## BBr2⁻ formation by electron attachment to gas-phase BHBr2 with loss of a neutral hydrogen atom
B2GP-PLYP-D3(BJ)//ωB97X-D3(BJ) results
remark: not checked against measurements
thermochemical threshold at 0 K: 2.83 eV

## diamond (carbon), (N_{C}–H_{i}) defect complex, charge +1, spin 1/2, about C3v symmetry, nucleus: C with 1 H at 1.20 Å and 3 C at 1.48 Å, with the most spin
r2SCAN on HSE06 geometries results
net spin within the atom's Voronoi cell: 0.411 electrons

## amorphous In-Ga-Zn-O (In:Ga:Zn = 1:2:1), O atom (bonded to 3 Ga and 1 Zn; 2.78 Å from the defect) at an O vacancy (charge +2; the missing O was bonded to 3 Ga; nearest metals Ga at 2.0 Å, Ga at 2.1 Å, Ga at 2.2 Å, Zn at 2.7 Å and Zn at 3.1 Å)
r²SCAN results
remark: not checked against measurements; a learned potential made the glass; without the cell's charged background, about 0.2 eV higher per unit of positive charge; with the core hole its sign may differ
initial-state O 1s core-level shift (CLS) from the mean O binding energy in the defect-free film: -0.19 eV
O 1s BE shift (initial state only, same atom, defective minus pristine): -0.14 eV

## zinc-blende ZnSe, B substitutional on Zn, chemical potentials referenced to the elemental phases
r2SCAN with HSE06 band edges results
remark: not checked against measurements
defect formation energy E^f for a mid-gap Fermi level: 2.62 eV
most stable charge state with the Fermi level at midgap: 1 e

## H_O (one H on an O site) in amorphous Ga2O3, defect charge -1, H bridging two Ga at 1.54 and 2.13 Å, H to nearest O 2.32 Å
r²SCAN results
remark: a learned potential made the glass; this method's wavenumbers just missed their lab check
maximum harmonic vibrational wavenumber of H: 2050 cm^-1
Bader net charge on hydrogen: -0.41 e

## Ga-Zn-O in the amorphous phase (Ga:Zn at. ratio 1:5), O atom (neighbours Zn at 1.87 Å (which has 4 O), Zn at 1.88 Å (3 O), Zn at 1.94 Å (4 O); 2.78 Å from the defect) at interstitial H (charge -1; as H on metal; nearest metals Zn at 1.6 Å, Zn at 1.8 Å, Zn at 1.9 Å, Zn at 3.3 Å and Zn at 3.4 Å)
LAK on r2SCAN geometries results
remark: such values missed their lab check; a learned potential made the glass; usually not the lowest form at this charge
¹⁷O QCC (C_Q): 3.61 MHz
quadrupolar asymmetry: 0.57

## bare Cu(100) substrate, ordered monolayer of the alkyne C10H18 (R-C≡CH → RCC* + ½ H2, R = octyl)
r2SCAN+rVV10 on rev-vdW-DF2 geometries results
remark: not checked against measurements; a small difference, which magnifies errors
differential reaction energy per molecule from 3.94 to 4.51 molecules/nm² (negative = favorable): -1.3 eV
differential reaction energy per molecule from 4.51 to 5.26 molecules/nm² (negative = favorable): -1.7 eV

## W(NH2)⁻ formation by electron attachment to gas-phase WF(NH2) with loss of a neutral fluorine atom
ωB97M-V//ωB97X-D3(BJ) results
remark: not checked against measurements; a ground state's spin is unsure
thermochemical threshold at 0 K: 5.61 eV

## adsorbate-free Mo(110), reaction H2 → H* + H* (dissociative adsorption), 1.12 nm² slab cell
r2SCAN+rVV10 results
TS bond length of the H–H bond that is cleaved: 1.04 Å
minimum possible magnitude of the imaginary frequency at the saddle point: 691 cm^-1

## amorphous In-Ga oxide (In:Ga = 3:1), O atom (bonded to 3 In and 1 Ga at 1.90 to 2.48 Å), defect-free, quenched sample 2
HSE06 on r2SCAN geometries results
remark: such values missed their lab check; a learned potential made the glass
¹⁷O QCC (C_Q): -2.41 MHz

## the reaction SiHF3* → SiF3* + H* on Si-terminated MnP-type RhSi(011) (axes b < a < c)
r2SCAN+rVV10//rev-vdW-DF2 results
remark: the same calculation in rev-vdW-DF2 missed its lab check; the saddle is mainly another motion than the bond's breaking; the top lies below the separated reactants or products
ETS − EIS, with the adsorbed reactant as initial state: -0.01 eV
ETS relative to the gas-phase reactant: -0.32 eV

## elementary step Si2H6(ad) → SiH3SiH2(ad) + H(ad) on acac-modified Ir(111) (ligand density 3.1 nm⁻²), 1.61 nm² cell, acac: acetylacetonate
RPBE//rev-vdW-DF2 results
remark: the layer has a lower arrangement that the search missed; the barrier may be too high, as the path starts above the reactants' lowest state; the layer rearranges into a higher form than its reference, and a lower one may exist; the search may have missed a lower arrangement of the layer; the saddle is mainly another motion than the bond's breaking
ETS relative to the gas-phase reactant: 1.80 eV

## fluorinated rutile SnO2(110) with terminal and bridging F coverages of 4.7 and 4.7 nm⁻²
HSE06 ΔSCF on r2SCAN+rVV10 geometries results
remark: its lab check passed, but had no case like this; its calibration, in a metal, may not carry over
interior Sn 3d5/2 BE (depth ≈ 7 Å, vs. E_vac, one-point calibration to experiment): 494.92 eV

## SrTiO3–BaZrO3 perovskite superlattice with (110) orientation, 3 and 1 cation planes in turn, stress-free, space group Pmc21
HSE06 on r2SCAN+rVV10 geometries results
remark: not checked against measurements
computed Eg: 3.72 eV

## Gd on the Hf sublattice at the 180° domain boundary on (010) in polar orthorhombic HfO2 (Pca2_1, No. 29), tetragonal order parameter of equal sign on both sides, polar layers in registry, charge q = -1, defect at (0, 0, 0) referred to the nonpolar parent cell, 53 Å² of wall per defect, wall moves by O shifting within its tetrahedral cation cage
PBEsol on r2SCAN+rVV10 geometries results
remark: not checked against measurements
domain-wall motion barrier without the defect, for the same wall area: 0.234 eV

## InGaZnO4 (amorphous, low density, 4.75 g/cm³), O atom (bonded to 1 In, 1 Ga and 1 Zn; 3.23 Å from the defect) at interstitial H (charge -1; as H on metal; nearest metals In at 1.8 Å, Ga at 3.0 Å, Ga at 3.0 Å, In at 3.0 Å and Zn at 3.1 Å)
r²SCAN results
remark: such values missed their lab check; a learned potential made the glass; usually not the lowest form at this charge
¹⁷O QCC (C_Q): 5.34 MHz
quadrupolar asymmetry: 0.10

## gas-phase dissociation BMe2(OCH2CF3)⁺ → BMe(OCH2CF3) + CH3⁺
ωB97M-V//ωB97X-D3(BJ) results
remark: not checked against measurements
reaction energy for dissociation at 0 K: 4.32 eV

## a regular O atom near the interface of amorphous Al2O3 on amorphous InGa3Zn2O8, 0.8 Å into the amorphous InGa3Zn2O8 from interface 2, total charge +1, reaction: O-H → H on another O, sought towards the channel's middle
HISS results
remark: one path at one site in one model; an end point may not be fully relaxed; a higher saddle may be missing; not checked against measurements
reverse barrier: 0.55 eV

## hydroxylated m-ZrO2(-111) with 4.5 bridging OH/nm², tricarbonyl(trimethylenemethane)ruthenium adsorbed on a full inhibitor layer of bis(dimethylamino)dimethylsilane (bound by SiMe2(NMe2)2 + H* → SiC4H12N* + C2H7N; 2.3 per nm²), lateral cell area: 1.33 nm²
r2SCAN+rVV10 results
remark: not checked against measurements; the reference layer relaxed to a lower form
molecular ΔE_ads (negative for binding): -0.39 eV

## Al₃Ni₅ (#65), chlorine substitutional on aluminum, the 4j Al site, with the a axis shorter than b
RPBE results
remark: not checked against measurements
relative formation energy of Cl (most stable site = 0) under extreme Ni-rich conditions, at which a native defect forms at no energy cost: 0.01 eV
relative formation energy of Cl (most stable site = 0) under extreme Al-rich conditions, at which a native defect forms at no energy cost: 0.35 eV
formation energy relative to the most stable Cl site, at the midpoint of the chemical potential range: 0.01 eV

## isolated neutral O–Ag atom pair, zero of energy at infinitely separated atoms, lowest electronic state obtained
scalar-relativistic ωB97M-V results
remark: not checked against measurements
interaction energy at a separation of 1.8 Å: -1.743 eV

## amorphous SiO2 network, one CO2 molecule, at rest in the lowest-energy site of one cell, centered 3.17 Å from the nearest atom of the pristine glass, shortest O–O contact 3.04 Å
r2SCAN+rVV10 results
remark: a learned potential made the glass
net AIM charge on the molecule: -0.01 e
largest bond distance within the molecule: 1.171 Å
Δr_max of the host atoms: 0.05 Å
energy cost of deforming the glass: 0.01 eV

## adsorbate-free β-Si3N4(0001), N atom (bonded to 2 C, and to Si of the surface) of intact adsorbed pyridine, at a coverage of 0.67/nm²
r2SCAN ΔSCF on r2SCAN+rVV10 geometries results
remark: its lab check passed, but had no case like this; the surface is metastable, as it has a lower form
N 1s core-level binding energy (CLBE, from the surface's pre-adsorption vacuum level, aligned to one measured peak): 403.67 eV
XPS chemical shift of N 1s from the substrate component: 1.03 eV
initial-state contribution to the N 1s core-level shift relative to the substrate peak: 0.72 eV
final-state component of the N 1s CLS (referenced to the substrate line): 0.31 eV

## Ga-Zn-O in the amorphous phase (Ga:Zn at. ratio 2:1), O atom (bonded to 2 Ga and 1 Zn at 1.79 to 2.08 Å), sample 1, generated by quenching, no defect introduced
LAK on r2SCAN geometries results
remark: such values missed their lab check; a learned potential made the glass; the sign means little, as η is near 1
¹⁷O QCC (C_Q): 3.67 MHz